| crystal | symmetry | case | theory | remark | formation enthalpy [eV per atom] | lab value |
|---|---|---|---|---|---|---|
| anti-K2NiF4-type Ca4As2O | - | - | SevenNet-0 (machine-learned potential) | - | -1.7 | - |
| MoNi3Cu4 | #115 | - | r2SCAN meta-GGA | - | 0.2 | - |
| Zr3Ta3Al2 | #155 | - | vdW-DF-cx | doubtful: it includes the strain energy of another functional's geometry | -0.1 | - |
| BaCoRhP2 | #119 | - | OFR2 | doubtful: it includes the strain energy of another functional's geometry | -0.9 | - |
| Ba2Cd | #139 | - | HSE06 hybrid DFT | doubtful: it includes the strain energy of another functional's geometry | -0.2 | - |
| AgGa3AsPSe2 | #6 | 2/2 superlattice | PET-MAD-S 1.6 (machine-learned potential) | - | -0.5 | - |
| Mn4Fe | #87 | - | r2SCAN meta-GGA | doubtful: it includes the strain energy of another functional's geometry | 0.4 | - |
| Cu3Ru3Ir2 | #187 | 1/1 superlattice | rev-vdW-DF2 | doubtful: it includes the strain energy of another functional's geometry | 0.2 | - |
| Ge3SSeTe | Imm2 | - | SG4 | doubtful: it relaxed to a cell whose proportions differ from the given one's by over 8% | -0.2 | - |
| CaNiPdGeSi | #129 | 1/1 superlattice | HSE06 hybrid DFT | - | -0.7 | - |
| La2CoNi | #187 | 2/2 superlattice | DFT (PBEsol) | - | -0.2 | - |
| V2CoNiSi2 | #164 | 2/2 superlattice | PET-OMat-S (machine-learned potential) | - | -0.5 | - |
| MnSnNi6 | #123 | 1/1 superlattice | MACE-MPA-0 (machine-learned potential) | - | -0.1 | - |
| MgNbCo2 | #225 | - | r2SCAN meta-GGA | - | 0.0 | - |
| MnCoZn2 | #123 | - | RPA@PBEsol | doubtful: it includes the strain energy of another functional's geometry | 0.0 | - |
| Hf2TaNbSi2 | #28 | 2/2 superlattice | r2SCAN meta-GGA | - | -0.7 | - |
| La2Ir2Zn | Immm | - | DFT (PBEsol) | - | -0.6 | - |
| CuAgAl2O4 | #166 | 1/1 superlattice | r2SCAN meta-GGA | - | -2.3 | - |
| Mg2Zn2S2SeTe | Pmm2 | 1 + 1 superlattice | AM05 | - | -0.8 | - |
| MgCdAt4 | #82 | 1/1 superlattice | PET-MAD-S 1.6 (machine-learned potential) | doubtful: it relaxed to a cell whose proportions differ from the given one's by over 8% | -0.9 | - |
| RhPtAg | #13 | 2/2 superlattice | r2SCAN meta-GGA | - | 0.1 | - |
| Cr2TiSe4 | #12 | - | r2SCAN meta-GGA | - | -1.0 | - |
| CdAt2 | #122 | - | HSE06 hybrid DFT | - | -0.9 | - |
| MgSiO3 post-perovskite | #63 | - | r2SCAN meta-GGA | - | -2.9 | MgSiO3 (orthoenstatite, Pbca): formation enthalpy = -1546 kJ/mol (298 K) |
| Hg3S2Se | #9 | - | r2SCAN+rVV10 | - | -0.2 | - |
| HfTiWAl2Ga | Cm | 1 + 1 superlattice | HSE06 hybrid DFT | - | -0.3 | - |
| Hf6PtPd | #200 | - | r2SCAN-L | doubtful: it includes the strain energy of another functional's geometry | -0.4 | - |
| cubic perovskite SrGeO3 | - | - | r2SCAN meta-GGA | - | -2.5 | - |
| BaMg2Pt | #63 | - | optB86b-vdW | doubtful: it includes the strain energy of another functional's geometry | -0.6 | - |
| Rb6TeSe5 | #157 | - | DFT (PBEsol) | - | -0.9 | - |
| Ba4CuAuAs2 | #129 | 2/2 superlattice | r2SCAN meta-GGA | - | -0.9 | - |
| MoAl5 | P6322 | - | rSCAN | - | -0.3 | - |